First-principles data

amorphous InGaZnO₄ with a low mass density of 5.24 g cm⁻³, O atom (of a hydroxyl; neighbours Zn at 2.03 Å (which has 4 O), Zn at 2.11 Å (4 O), Zn at 2.12 Å (4 O); H at 0.971 Å; 0.97 Å from the defect) at interstitial H (charge +1; as a hydroxyl; nearest metals Zn at 2.5 Å, Zn at 2.6 Å, Zn at 2.6 Å, In at 2.7 Å and In at 3.2 Å) | r²SCAN (remark: not checked against measurements; a learned potential made the glass; includes a lasting rearrangement of the glass; without the cell's charged background, about 0.2 eV higher per unit of positive charge; with the core hole its sign may differ) | initial-state O 1s binding-energy shift (relative to its element's mean in the defect-free film) 0.77 eV | initial-state O 1s binding-energy shift (relative to the same atom without the defect) 0.80 eV
amorphous indium-gallium oxide (1:2 In:Ga), O atom (of a hydroxyl; neighbours In at 2.13 Å (which has 6 O), In at 2.19 Å (5 O), In at 2.30 Å (6 O); H at 1.000 Å; 1.0 Å from the defect) at interstitial H (charge +1; as a hydroxyl; nearest metals Ga at 2.5 Å, In at 2.6 Å, In at 2.6 Å, In at 2.9 Å and In at 2.9 Å) | r²SCAN (remark: not checked against measurements; a learned potential made the glass; includes a lasting rearrangement of the glass; without the cell's charged background, about 0.2 eV higher per unit of positive charge; with the core hole its sign may differ) | initial-state O 1s binding-energy shift (relative to its element's mean in the defect-free film) 0.65 eV | initial-state O 1s binding-energy shift (relative to the same atom without the defect) 0.68 eV
amorphous indium-gallium oxide (1:1 In:Ga), O atom (bonded to 3 In and 1 Ga; 2.94 Å from the defect) at interstitial H (charge -1; as a hydroxyl; nearest metals Ga at 2.4 Å, Ga at 2.5 Å, In at 2.7 Å, In at 2.7 Å and Ga at 2.7 Å) | r²SCAN (remark: not checked against measurements; a learned potential made the glass; metals trap two of the electrons, and in HSE06 such forms are almost never as stable as charge +1; includes a lasting rearrangement of the glass; without the cell's charged background, about 0.2 eV higher per unit of positive charge; with the core hole its sign may differ) | initial-state O 1s binding-energy shift (relative to its element's mean in the defect-free film) -0.12 eV | initial-state O 1s binding-energy shift (relative to the same atom without the defect) -0.17 eV
amorphous indium-zinc oxide (5:1 In:Zn), O atom (bonded to 2 In and 1 Zn; 2.61 Å from the defect) at interstitial H (charge -1; as H on metal; nearest metals In at 1.9 Å, In at 1.9 Å, Zn at 2.8 Å, Zn at 2.9 Å and In at 3.1 Å) | r²SCAN (remark: not checked against measurements; a learned potential made the glass; usually not the lowest form at this charge; includes a lasting rearrangement of the glass; without the cell's charged background, about 0.2 eV higher per unit of positive charge; with the core hole its sign may differ) | initial-state O 1s binding-energy shift (relative to its element's mean in the defect-free film) -0.51 eV | initial-state O 1s binding-energy shift (relative to the same atom without the defect) -0.43 eV
amorphous In-Ga-Zn oxide (In:Ga:Zn = 1:4:1), interstitial H (charge +1) | r²SCAN (remark: not checked against measurements; a learned potential made the glass; without the cell's charged background, about 0.2 eV higher per unit of positive charge; with the core hole its sign may differ; some sites include a lasting rearrangement of the glass) | initial-state O 1s binding-energy shift (averaged over the O other than a hydroxyl's within 4 Å of the defect, relative to the same atoms without it, mean over 8 sites) 0.14 eV | initial-state O 1s binding-energy shift (averaged over the O other than a hydroxyl's within 4 Å of the defect, relative to the same atoms without it, lowest of 8 sites) 0.06 eV | initial-state O 1s binding-energy shift (averaged over the O other than a hydroxyl's within 4 Å of the defect, relative to the same atoms without it, highest of 8 sites) 0.20 eV
amorphous In-Ga-Zn oxide (In:Ga:Zn = 3:1:1), O atom (bonded to 1 In and 2 Zn; 3.42 Å from the defect) at interstitial H (charge -1; as H on metal; nearest metals Zn at 1.7 Å, In at 1.9 Å, Zn at 2.5 Å, Ga at 3.0 Å and In at 3.1 Å) | r²SCAN (remark: not checked against measurements; a learned potential made the glass; usually not the lowest form at this charge; without the cell's charged background, about 0.2 eV higher per unit of positive charge; with the core hole its sign may differ) | initial-state O 1s binding-energy shift (relative to its element's mean in the defect-free film) -0.21 eV | initial-state O 1s binding-energy shift (relative to the same atom without the defect) -0.18 eV
non-crystalline In–Ga–Zn oxide with [In]:[Ga]:[Zn] = 4:2:3, O atom (bonded to 2 In and 2 Zn; to 2 In and 1 Zn without the defect; 2.73 Å from the defect) at interstitial H (charge -1; as H on metal; nearest metals Zn at 1.6 Å, In at 1.9 Å, In at 2.4 Å, In at 3.1 Å and In at 3.2 Å) | r²SCAN (remark: not checked against measurements; a learned potential made the glass; usually not the lowest form at this charge; includes a lasting rearrangement of the glass; without the cell's charged background, about 0.2 eV higher per unit of positive charge; with the core hole its sign may differ) | initial-state O 1s binding-energy shift (relative to its element's mean in the defect-free film) -0.20 eV | initial-state O 1s binding-energy shift (relative to the same atom without the defect) 0.35 eV
amorphous In-Ga-Zn oxide (In:Ga:Zn = 2:1:2), O atom (bonded to 1 In and 2 Ga; 3.19 Å from the defect) at an O vacancy (charge +2; the missing O was bonded to 2 In and 2 Zn; nearest metals In at 2.4 Å, Zn at 2.7 Å, In at 2.8 Å, Zn at 3.2 Å and In at 3.6 Å) | r²SCAN (remark: not checked against measurements; a learned potential made the glass; includes a lasting rearrangement of the glass; without the cell's charged background, about 0.2 eV higher per unit of positive charge; with the core hole its sign may differ) | initial-state O 1s binding-energy shift (relative to its element's mean in the defect-free film) -0.02 eV | initial-state O 1s binding-energy shift (relative to the same atom without the defect) -0.03 eV
amorphous In2O3, O atom (bonded to 3 In; 2.85 Å from the defect) at interstitial H (charge -1; as a hydroxyl; nearest metals In at 2.3 Å, In at 2.6 Å, In at 2.7 Å, In at 2.8 Å and In at 3.0 Å) | r²SCAN (remark: not checked against measurements; a learned potential made the glass; it may ionize in a larger cell; metals trap two of the electrons, and in HSE06 such forms are almost never as stable as charge +1; includes a lasting rearrangement of the glass; without the cell's charged background, about 0.2 eV higher per unit of positive charge; with the core hole its sign may differ) | initial-state O 1s binding-energy shift (relative to its element's mean in the defect-free film) -0.59 eV | initial-state O 1s binding-energy shift (relative to the same atom without the defect) -0.09 eV
amorphous Ga2O3, O atom (neighbours Ga at 1.84 Å (which has 5 O), Ga at 1.93 Å (6 O), Ga at 2.12 Å (5 O), Ga at 2.15 Å (5 O)), defect-free, quenched sample 1 | r²SCAN (remark: not checked against measurements; a learned potential made the glass) | initial-state O 1s binding-energy shift (relative to its element's mean in the defect-free film) -0.14 eV
amorphous gallium-zinc oxide (1:2 Ga:Zn), O atom (bonded to 3 Zn; to 4 Zn without the defect; 3.53 Å from the defect) at interstitial H (charge +1; as a hydroxyl; nearest metals Zn at 2.5 Å, Zn at 2.5 Å, Zn at 2.5 Å, Zn at 2.9 Å and Ga at 2.9 Å) | r²SCAN (remark: not checked against measurements; a learned potential made the glass; without the cell's charged background, about 0.2 eV higher per unit of positive charge; with the core hole its sign may differ) | initial-state O 1s binding-energy shift (relative to its element's mean in the defect-free film) -0.26 eV | initial-state O 1s binding-energy shift (relative to the same atom without the defect) 0.09 eV
non-crystalline In–Ga–Zn oxide with [In]:[Ga]:[Zn] = 1:3:2, O atom (bonded to 2 Ga and 1 Zn; 2.68 Å from the defect) at an O vacancy holding one H (charge +1; as H on metal; the missing O was bonded to 1 In, 1 Ga and 2 Zn; nearest metals Ga at 1.7 Å, Zn at 2.1 Å, Zn at 2.3 Å, In at 2.8 Å and Ga at 3.5 Å) | r²SCAN (remark: not checked against measurements; a learned potential made the glass; without the cell's charged background, about 0.2 eV higher per unit of positive charge; with the core hole its sign may differ) | initial-state O 1s binding-energy shift (relative to its element's mean in the defect-free film) 0.35 eV | initial-state O 1s binding-energy shift (relative to the same atom without the defect) 0.11 eV
non-crystalline In–Ga–Zn oxide with [In]:[Ga]:[Zn] = 2:1:3, O atom (bonded to 1 In, 1 Ga and 2 Zn; 3.80 Å from the defect) at interstitial H (charge -1; as a hydroxyl; nearest metals Zn at 2.4 Å, Zn at 2.5 Å, In at 2.6 Å, In at 2.6 Å and In at 2.7 Å) | r²SCAN (remark: not checked against measurements; a learned potential made the glass; metals trap two of the electrons, and in HSE06 such forms are almost never as stable as charge +1; includes a lasting rearrangement of the glass; without the cell's charged background, about 0.2 eV higher per unit of positive charge; with the core hole its sign may differ) | initial-state O 1s binding-energy shift (relative to its element's mean in the defect-free film) -0.24 eV | initial-state O 1s binding-energy shift (relative to the same atom without the defect) -0.21 eV
amorphous indium-zinc oxide (1:1 In:Zn), O atom (bonded to 2 In and 2 Zn; 2.92 Å from the defect) at an O vacancy (charge +2; the missing O was bonded to 3 In and 1 Zn; nearest metals Zn at 2.1 Å, In at 2.4 Å, In at 2.6 Å, In at 2.7 Å and Zn at 2.8 Å) | r²SCAN (remark: not checked against measurements; a learned potential made the glass; without the cell's charged background, about 0.2 eV higher per unit of positive charge; with the core hole its sign may differ) | initial-state O 1s binding-energy shift (relative to its element's mean in the defect-free film) -0.15 eV | initial-state O 1s binding-energy shift (relative to the same atom without the defect) 0.12 eV
amorphous In-Ga-Zn oxide (In:Ga:Zn = 2:1:1), O atom (bonded to 3 In and 1 Zn; 3.30 Å from the defect) at an O vacancy (charge +2; the missing O was bonded to 2 In, 1 Ga and 1 Zn; nearest metals Zn at 2.2 Å, Ga at 2.4 Å, In at 2.4 Å, In at 2.6 Å and Zn at 3.5 Å) | r²SCAN (remark: not checked against measurements; a learned potential made the glass; without the cell's charged background, about 0.2 eV higher per unit of positive charge; with the core hole its sign may differ) | initial-state O 1s binding-energy shift (relative to its element's mean in the defect-free film) 0.22 eV | initial-state O 1s binding-energy shift (relative to the same atom without the defect) -0.03 eV
amorphous indium-gallium oxide (1:5 In:Ga), O atom (bonded to 1 In and 2 Ga; 2.67 Å from the defect) at an O vacancy holding one H (charge +1; as H on metal; the missing O was bonded to 3 Ga; nearest metals Ga at 1.8 Å, Ga at 1.8 Å, Ga at 2.2 Å, Ga at 3.5 Å and Ga at 3.9 Å) | r²SCAN (remark: not checked against measurements; a learned potential made the glass; without the cell's charged background, about 0.2 eV higher per unit of positive charge; with the core hole its sign may differ) | initial-state O 1s binding-energy shift (relative to its element's mean in the defect-free film) 0.19 eV | initial-state O 1s binding-energy shift (relative to the same atom without the defect) 0.24 eV
amorphous In-Ga-Zn oxide (In:Ga:Zn = 5:1:3), O atom (neighbours Zn at 1.91 Å (which has 4 O), In at 2.07 Å (5 O), In at 2.18 Å (6 O); 2.35 Å from the defect) at an O vacancy holding one H (charge +1; as H on metal; the missing O was bonded to 2 In, 1 Ga and 1 Zn; nearest metals In at 2.0 Å, In at 2.2 Å, Zn at 2.5 Å, Ga at 2.8 Å and Zn at 3.6 Å) | r²SCAN (remark: not checked against measurements; a learned potential made the glass; the structure isn't a minimum in HSE06; without the cell's charged background, about 0.2 eV higher per unit of positive charge; with the core hole its sign may differ) | initial-state O 1s binding-energy shift (relative to its element's mean in the defect-free film) -0.34 eV | initial-state O 1s binding-energy shift (relative to the same atom without the defect) 0.42 eV
amorphous In-Ga-Zn oxide (In:Ga:Zn = 3:1:2), O atom (bonded to 2 In and 1 Ga; 2.40 Å from the defect) at interstitial H (charge +1; as a hydroxyl; nearest metals Zn at 2.5 Å, In at 2.7 Å, Ga at 2.8 Å, Ga at 3.0 Å and In at 3.1 Å) | r²SCAN (remark: not checked against measurements; a learned potential made the glass; the structure isn't a minimum in HSE06; without the cell's charged background, about 0.2 eV higher per unit of positive charge; with the core hole its sign may differ) | initial-state O 1s binding-energy shift (relative to its element's mean in the defect-free film) 0.02 eV | initial-state O 1s binding-energy shift (relative to the same atom without the defect) 0.08 eV
non-crystalline In–Ga–Zn oxide with [In]:[Ga]:[Zn] = 1:1:2, O atom (bonded to 1 Ga and 2 Zn; 2.71 Å from the defect) at an O vacancy holding one H (charge -1; as H on metal; the missing O was bonded to 1 In, 1 Ga and 2 Zn; nearest metals In at 1.7 Å, In at 2.1 Å, Zn at 2.2 Å, Ga at 2.7 Å and Zn at 3.2 Å) | r²SCAN (remark: not checked against measurements; a learned potential made the glass; metals trap two of the electrons, and in HSE06 such forms are almost never as stable as charge +1; includes a lasting rearrangement of the glass; without the cell's charged background, about 0.2 eV higher per unit of positive charge; with the core hole its sign may differ) | initial-state O 1s binding-energy shift (relative to its element's mean in the defect-free film) -0.24 eV | initial-state O 1s binding-energy shift (relative to the same atom without the defect) 0.43 eV
amorphous indium-zinc oxide (2:1 In:Zn), O atom (bonded to 3 In and 1 Zn; 3.40 Å from the defect) at an O vacancy (charge +2; the missing O was bonded to 4 In; nearest metals In at 2.0 Å, In at 2.1 Å, In at 2.3 Å, In at 2.6 Å and In at 3.4 Å) | r²SCAN (remark: not checked against measurements; a learned potential made the glass; without the cell's charged background, about 0.2 eV higher per unit of positive charge; with the core hole its sign may differ) | initial-state O 1s binding-energy shift (relative to its element's mean in the defect-free film) -0.05 eV | initial-state O 1s binding-energy shift (relative to the same atom without the defect) -0.14 eV